First-principles data

crystal & symmetry & system & functional & remark & surface energy [J/m2] \\
\hline
NbMo₂ intermetallic & I4/mmm, No. 139 & (110) facet, film thickness 13.4 Å & SevenNet-l3i5 (machine-learned potential) & - & 2.29 \\
ordered K₀.₂Na₀.₈I & Immm, No. 71 & (100) facet, film thickness 6.9 Å & HSE06 hybrid DFT & - & 0.21 \\
Ir₂CoGe₄ (iridium cobalt germanide) & C2/m, No. 12 & (001) facet, film thickness 11.1 Å & r2SCAN meta-GGA & - & 1.45 \\
Mn4Co3Ni & P4/mmm & (110) surface, 4.0 Å film & PBEsol+SOC & doubtful: it includes the strain energy of another functional's geometry & 2.81 \\
LaScO₃ (lanthanum scandium oxide) & P6̄m2, No. 187 & (112̄0) facet, film thickness 11.9 Å & DFT (PBEsol) & - & 1.65 \\
Sc₄HfN₅ (scandium hafnium nitride) & Immm, No. 71 & (010) facet, film thickness 6.7 Å & r2SCAN meta-GGA & - & 1.53 \\
Ru₂CoNi₂Al₅ intermetallic & P4/mmm, No. 123 & (110) facet, film thickness 4.2 Å & PBEsol+SOC & doubtful: it includes the strain energy of another functional's geometry & 2.32 \\
PtAu5Cu6 & Immm & (001) surface, 5.9 Å film & EAM (force field) & - & 1.29 \\